{"compound": "ScCd3", "space_group": "P63/mmc", "system": "r2SCAN lattice parameters and atomic positions", "method": "DFT (PBEsol)", "ballistic conductance per unit area across the (0001) plane [×10¹⁵ S/m²]": 0.543, "ballistic conductance per unit area across the (10-10) plane [×10¹⁵ S/m²]": 0.514, "ballistic conductance per unit area across the (11-20) plane [×10¹⁵ S/m²]": 0.524, "ballistic conductance per unit area across the (10-11) plane [×10¹⁵ S/m²]": 0.544}
{"compound": "Rh2Sb", "space_group": "Pnma", "system": "at the r2SCAN equilibrium geometry, lattice constants ordered b < a < c", "method": "DFT (PBEsol)", "ballistic conductance per unit area across the (001) plane [×10¹⁵ S/m²]": 0.371, "ballistic conductance per unit area across the (100) plane [×10¹⁵ S/m²]": 0.276, "ballistic conductance per unit area across the (010) plane [×10¹⁵ S/m²]": 0.327, "ballistic conductance per unit area across the (110) plane [×10¹⁵ S/m²]": 0.322, "ballistic conductance per unit area across the (101) plane [×10¹⁵ S/m²]": 0.336, "ballistic conductance per unit area across the (011) plane [×10¹⁵ S/m²]": 0.348}
{"compound": "stage-1 RbC8", "system": "relaxed using the r2SCAN functional, a the shortest axis and c the longest", "method": "LAK", "ballistic conductance per unit area across the (111) plane [×10¹⁵ S/m²]": 0.390}
{"compound": "KGa", "space_group": "Pnma", "system": "r2SCAN structure, axes b < c < a", "method": "LAK", "ballistic conductance per unit area across the (111) plane [×10¹⁵ S/m²]": 0.199}
{"compound": "MoPt2-type VNi2", "method": "LAK", "remark": "not checked against measurements", "ballistic conductance per unit area across the (111) plane [×10¹⁵ S/m²]": 1.32, "mean ballistic G/A, averaged over all planes [×10¹⁵ S/m²]": 1.08}
{"compound": "PdPb2", "space_group": "I4/mcm", "system": "r2SCAN lattice parameters and atomic positions", "method": "DFT (PBEsol)", "ballistic conductance per unit area across the (001) plane [×10¹⁵ S/m²]": 0.572, "ballistic conductance per unit area across the (100) plane [×10¹⁵ S/m²]": 0.628, "ballistic conductance per unit area across the (110) plane [×10¹⁵ S/m²]": 0.620, "ballistic conductance per unit area across the (101) plane [×10¹⁵ S/m²]": 0.604, "ballistic conductance per unit area across the (111) plane [×10¹⁵ S/m²]": 0.604}
{"compound": "Ni2In3", "space_group": "P-3m1", "system": "r2SCAN lattice parameters and atomic positions", "method": "r2SCAN with spin–orbit coupling", "ballistic conductance per unit area across the (0001) plane [×10¹⁵ S/m²]": 0.424, "ballistic conductance per unit area across the (10-10) plane [×10¹⁵ S/m²]": 0.550, "ballistic conductance per unit area across the (11-20) plane [×10¹⁵ S/m²]": 0.538, "ballistic conductance per unit area across the (10-11) plane [×10¹⁵ S/m²]": 0.521}
{"compound": "LaNi2Sn2", "space_group": "I4/mmm", "system": "r2SCAN lattice parameters and atomic positions", "method": "DFT (PBEsol)", "ballistic conductance per unit area across the (001) plane [×10¹⁵ S/m²]": 0.660, "ballistic conductance per unit area across the (100) plane [×10¹⁵ S/m²]": 0.567, "ballistic conductance per unit area across the (110) plane [×10¹⁵ S/m²]": 0.560, "ballistic conductance per unit area across the (101) plane [×10¹⁵ S/m²]": 0.612, "ballistic conductance per unit area across the (111) plane [×10¹⁵ S/m²]": 0.584}
{"compound": "Rb2SbBr6", "space_group": "Fm-3m", "system": "r2SCAN lattice parameters and atomic positions", "method": "DFT (PBEsol)", "remark": "without dispersion, so weakly bound layers or chains may lie too far apart", "ballistic conductance per unit area across the (001) plane [×10¹⁵ S/m²]": 0.102, "ballistic conductance per unit area across the (110) plane [×10¹⁵ S/m²]": 0.117, "ballistic conductance per unit area across the (111) plane [×10¹⁵ S/m²]": 0.122}
{"compound": "SrAu2In2", "space_group": "Pnma", "system": "r2SCAN structure, axes b < a < c", "method": "r2SCAN with spin–orbit coupling", "ballistic conductance per unit area across the (111) plane [×10¹⁵ S/m²]": 0.396}
{"compound": "HfVP", "space_group": "Pnma", "system": "at the r2SCAN equilibrium geometry, lattice constants ordered b < a < c", "method": "r2SCAN with spin–orbit coupling", "ballistic conductance per unit area across the (001) plane [×10¹⁵ S/m²]": 0.325, "ballistic conductance per unit area across the (100) plane [×10¹⁵ S/m²]": 0.345, "ballistic conductance per unit area across the (010) plane [×10¹⁵ S/m²]": 0.280, "ballistic conductance per unit area across the (110) plane [×10¹⁵ S/m²]": 0.294, "ballistic conductance per unit area across the (101) plane [×10¹⁵ S/m²]": 0.337, "ballistic conductance per unit area across the (011) plane [×10¹⁵ S/m²]": 0.288}
{"compound": "Sr2Au6Zn3", "space_group": "R-3c", "system": "r2SCAN lattice parameters and atomic positions", "method": "DFT (r2SCAN)", "ballistic conductance per unit area across the (0001) plane [×10¹⁵ S/m²]": 0.442, "ballistic conductance per unit area across the (10-10) plane [×10¹⁵ S/m²]": 0.414, "ballistic conductance per unit area across the (11-20) plane [×10¹⁵ S/m²]": 0.411, "ballistic conductance per unit area across the (10-11) plane [×10¹⁵ S/m²]": 0.418}
{"compound": "Zr5RuSb3", "space_group": "P63/mcm", "system": "r2SCAN lattice parameters and atomic positions", "method": "LAK", "ballistic conductance per unit area across the (0001) plane [×10¹⁵ S/m²]": 0.454, "ballistic conductance per unit area across the (10-10) plane [×10¹⁵ S/m²]": 0.313, "ballistic conductance per unit area across the (11-20) plane [×10¹⁵ S/m²]": 0.315, "ballistic conductance per unit area across the (10-11) plane [×10¹⁵ S/m²]": 0.410}
{"compound": "SrPdGa3", "space_group": "Cmcm", "system": "r2SCAN-relaxed structure, c < a < b", "method": "hybrid DFT (HSE06)", "ballistic conductance per unit area across the (001) plane [×10¹⁵ S/m²]": 0.367, "ballistic conductance per unit area across the (100) plane [×10¹⁵ S/m²]": 0.337, "ballistic conductance per unit area across the (010) plane [×10¹⁵ S/m²]": 0.278, "ballistic conductance per unit area across the (110) plane [×10¹⁵ S/m²]": 0.332, "ballistic conductance per unit area across the (101) plane [×10¹⁵ S/m²]": 0.351, "ballistic conductance per unit area across the (011) plane [×10¹⁵ S/m²]": 0.355}
{"compound": "MnP-type RhGe", "system": "at the r2SCAN equilibrium geometry, lattice constants ordered b < a < c", "method": "r2SCAN with spin–orbit coupling", "ballistic conductance per unit area across the (111) plane [×10¹⁵ S/m²]": 0.652}
{"compound": "Mg2Pb", "space_group": "Pnma", "system": "at the r2SCAN equilibrium geometry, lattice constants ordered b < a < c", "method": "hybrid DFT (HSE06)", "ballistic conductance per unit area across the (001) plane [×10¹⁵ S/m²]": 0.223, "ballistic conductance per unit area across the (100) plane [×10¹⁵ S/m²]": 0.259, "ballistic conductance per unit area across the (010) plane [×10¹⁵ S/m²]": 0.280, "ballistic conductance per unit area across the (110) plane [×10¹⁵ S/m²]": 0.288, "ballistic conductance per unit area across the (101) plane [×10¹⁵ S/m²]": 0.251, "ballistic conductance per unit area across the (011) plane [×10¹⁵ S/m²]": 0.279}
{"compound": "L21 Cu2ZrIn", "system": "r2SCAN lattice parameters and atomic positions", "method": "DFT (r2SCAN)", "ballistic conductance per unit area across the (001) plane [×10¹⁵ S/m²]": 0.534, "ballistic conductance per unit area across the (110) plane [×10¹⁵ S/m²]": 0.566, "ballistic conductance per unit area across the (111) plane [×10¹⁵ S/m²]": 0.603}
{"compound": "Ti3SiC2", "space_group": "P63/mmc", "system": "r2SCAN structure", "method": "hybrid DFT (HSE06)", "ballistic conductance per unit area across the (0001) plane [×10¹⁵ S/m²]": 0.481, "ballistic conductance per unit area across the (10-10) plane [×10¹⁵ S/m²]": 0.472, "ballistic conductance per unit area across the (11-20) plane [×10¹⁵ S/m²]": 0.474, "ballistic conductance per unit area across the (10-11) plane [×10¹⁵ S/m²]": 0.482}
{"compound": "Mo2OsB2", "space_group": "Pnnm", "system": "r2SCAN-relaxed structure, c < a < b", "method": "hybrid DFT (HSE06)", "ballistic conductance per unit area across the (111) plane [×10¹⁵ S/m²]": 0.679}
{"compound": "In3S4", "space_group": "Fd-3m", "system": "r2SCAN lattice parameters and atomic positions", "method": "DFT (PBEsol)", "ballistic conductance per unit area across the (001) plane [×10¹⁵ S/m²]": 0.296, "ballistic conductance per unit area across the (110) plane [×10¹⁵ S/m²]": 0.320, "ballistic conductance per unit area across the (111) plane [×10¹⁵ S/m²]": 0.330}
{"compound": "LiAg2Al", "space_group": "Fm-3m", "method": "DFT (PBEsol)", "remark": "not checked against measurements", "ballistic conductance per unit area across the (001) plane [×10¹⁵ S/m²]": 0.866, "ballistic conductance per unit area across the (110) plane [×10¹⁵ S/m²]": 0.856, "ballistic conductance per unit area across the (111) plane [×10¹⁵ S/m²]": 0.883, "mean ballistic G/A, averaged over all planes [×10¹⁵ S/m²]": 0.868}
{"compound": "LiSrGe2", "space_group": "Pnma", "system": "at the r2SCAN equilibrium geometry, lattice constants ordered b < a < c", "method": "LAK", "ballistic conductance per unit area across the (001) plane [×10¹⁵ S/m²]": 0.103, "ballistic conductance per unit area across the (100) plane [×10¹⁵ S/m²]": 0.280, "ballistic conductance per unit area across the (010) plane [×10¹⁵ S/m²]": 0.309, "ballistic conductance per unit area across the (110) plane [×10¹⁵ S/m²]": 0.282, "ballistic conductance per unit area across the (101) plane [×10¹⁵ S/m²]": 0.244, "ballistic conductance per unit area across the (011) plane [×10¹⁵ S/m²]": 0.290}
{"compound": "Ni2Ge", "space_group": "P63/mmc", "system": "r2SCAN structure", "method": "DFT (r2SCAN)", "remark": "the lattice has imaginary phonons at 295 K in one or more functionals", "ballistic conductance per unit area across the (0001) plane [×10¹⁵ S/m²]": 0.776, "ballistic conductance per unit area across the (10-10) plane [×10¹⁵ S/m²]": 0.963, "ballistic conductance per unit area across the (11-20) plane [×10¹⁵ S/m²]": 0.946, "ballistic conductance per unit area across the (10-11) plane [×10¹⁵ S/m²]": 0.899}
{"compound": "Rh5B4", "space_group": "P63/mmc", "system": "r2SCAN lattice parameters and atomic positions", "method": "DFT (PBEsol)", "ballistic conductance per unit area across the (0001) plane [×10¹⁵ S/m²]": 0.482, "ballistic conductance per unit area across the (10-10) plane [×10¹⁵ S/m²]": 0.454, "ballistic conductance per unit area across the (11-20) plane [×10¹⁵ S/m²]": 0.462, "ballistic conductance per unit area across the (10-11) plane [×10¹⁵ S/m²]": 0.457}
{"compound": "B2 AuCd", "system": "r2SCAN lattice parameters and atomic positions", "method": "DFT (PBEsol)", "remark": "the lattice has imaginary phonons at 295 K in one or more functionals", "ballistic conductance per unit area across the (001) plane [×10¹⁵ S/m²]": 0.818, "ballistic conductance per unit area across the (110) plane [×10¹⁵ S/m²]": 0.797, "ballistic conductance per unit area across the (111) plane [×10¹⁵ S/m²]": 0.828}
{"compound": "L10 PdCd", "system": "r2SCAN lattice parameters and atomic positions", "method": "DFT (PBEsol)", "ballistic conductance per unit area across the (001) plane [×10¹⁵ S/m²]": 0.819, "ballistic conductance per unit area across the (100) plane [×10¹⁵ S/m²]": 0.598, "ballistic conductance per unit area across the (110) plane [×10¹⁵ S/m²]": 0.511, "ballistic conductance per unit area across the (101) plane [×10¹⁵ S/m²]": 0.629, "ballistic conductance per unit area across the (111) plane [×10¹⁵ S/m²]": 0.606}
{"compound": "hcp Ca", "space_group": "P63/mmc", "method": "DFT (PBEsol)", "remark": "not checked against measurements", "ballistic conductance per unit area across the (0001) plane [×10¹⁵ S/m²]": 0.410, "ballistic conductance per unit area across the (10-10) plane [×10¹⁵ S/m²]": 0.295, "ballistic conductance per unit area across the (11-20) plane [×10¹⁵ S/m²]": 0.304, "ballistic conductance per unit area across the (10-11) plane [×10¹⁵ S/m²]": 0.347, "mean ballistic G/A, averaged over all planes [×10¹⁵ S/m²]": 0.354}
{"compound": "BaRhIn2", "space_group": "Cmcm", "system": "DFT-r2SCAN optimised structure, a0 < c0 < b0", "method": "DFT (PBEsol)", "ballistic conductance per unit area across the (001) plane [×10¹⁵ S/m²]": 0.386, "ballistic conductance per unit area across the (100) plane [×10¹⁵ S/m²]": 0.448, "ballistic conductance per unit area across the (010) plane [×10¹⁵ S/m²]": 0.285, "ballistic conductance per unit area across the (110) plane [×10¹⁵ S/m²]": 0.434, "ballistic conductance per unit area across the (101) plane [×10¹⁵ S/m²]": 0.428, "ballistic conductance per unit area across the (011) plane [×10¹⁵ S/m²]": 0.379}
{"compound": "Ru2Al3", "space_group": "I4/mmm", "system": "r2SCAN structure", "method": "LAK", "ballistic conductance per unit area across the (001) plane [×10¹⁵ S/m²]": 0.285, "ballistic conductance per unit area across the (100) plane [×10¹⁵ S/m²]": 0.486, "ballistic conductance per unit area across the (110) plane [×10¹⁵ S/m²]": 0.511, "ballistic conductance per unit area across the (101) plane [×10¹⁵ S/m²]": 0.479, "ballistic conductance per unit area across the (111) plane [×10¹⁵ S/m²]": 0.508}
{"compound": "Al3Ir", "space_group": "P63/mmc", "method": "TASK", "remark": "not checked against measurements; the lattice has imaginary phonons at 295 K in one or more functionals", "ballistic conductance per unit area across the (0001) plane [×10¹⁵ S/m²]": 0.259, "ballistic conductance per unit area across the (10-10) plane [×10¹⁵ S/m²]": 0.202, "ballistic conductance per unit area across the (11-20) plane [×10¹⁵ S/m²]": 0.205, "ballistic conductance per unit area across the (10-11) plane [×10¹⁵ S/m²]": 0.213, "mean ballistic G/A, averaged over all planes [×10¹⁵ S/m²]": 0.221}
{"compound": "HfGa", "space_group": "Pbcm", "system": "r2SCAN-optimized geometry, lattice parameters a > b > c", "method": "DFT (PBEsol)", "ballistic conductance per unit area across the (111) plane [×10¹⁵ S/m²]": 0.305}
{"compound": "La2Ni5C3", "space_group": "P4/mbm", "system": "r2SCAN lattice parameters and atomic positions", "method": "DFT (PBEsol)", "ballistic conductance per unit area across the (001) plane [×10¹⁵ S/m²]": 0.101, "ballistic conductance per unit area across the (100) plane [×10¹⁵ S/m²]": 0.110, "ballistic conductance per unit area across the (110) plane [×10¹⁵ S/m²]": 0.104, "ballistic conductance per unit area across the (101) plane [×10¹⁵ S/m²]": 0.105, "ballistic conductance per unit area across the (111) plane [×10¹⁵ S/m²]": 0.106}